DFT results

r2SCAN50 gives CsSnBiI4Br2 (space group Cc) (remark: doubtful: it includes the strain energy of another functional's geometry) an energy of mixing from CsSnBiBr6 and CsSnBiI6 in the P-31c structure of -2.909 meV/atom.